1. OsCs2Cl5Br (No. 107), (100) surface, film thickness 7.3 Å: r2SCAN CBM depth below vacuum 5.01 eV
2. Pt2SnVSe8 (No. 12), isolated sheet, 1 monolayer: HSE06 (remark: doubtful) calculated band gap Eg 0.55 eV
3. TaMoVO6 (No. 113), (001) surface, film thickness 17.1 Å: HSE12 (remark: doubtful) CBM depth below vacuum 4.07 eV
4. BiCu3Ba2O6 (No. 123), (101) surface, film thickness 7.3 Å: PBEsol DOS within ~0.2 eV of EF 0.517 states/eV per atom